Q: What does N12 give for Pd2Co3NiSn8 [P1] (remark: doubtful: it includes the strain energy of another functional's geometry)?
A: The E_form is -0.37 eV/atom.

Task: estimate the r2SCAN result for MgIrGe [P4/nmm].
Answer: E_form -0.47 eV/atom

Q: What does r²SCAN+rVV10 give for Sc2PdCuAl4 [Amm2]?
A: The E_form is -0.66 eV/atom.

Task: estimate the r2SCAN result for Au3Sb2 [P-3m1] (remark: doubtful: it includes the strain energy of another functional's geometry).
Answer: E_form 0.04 eV/atom

Task: estimate the r2SCAN result for InAl2B2As5 [R3m].
Answer: E_form -0.08 eV/atom

Task: estimate the vdW-DF-cx result for LaYMg4Cd2 [P4/mmm] (remark: doubtful: it includes the strain energy of another functional's geometry).
Answer: E_form -0.15 eV/atom

Task: estimate the r2SCAN result for YScGa2O6 [P-3].
Answer: E_form -3.02 eV/atom

Task: estimate the PBEsol result for Ba3WO6 [C2/m].
Answer: E_form -2.75 eV/atom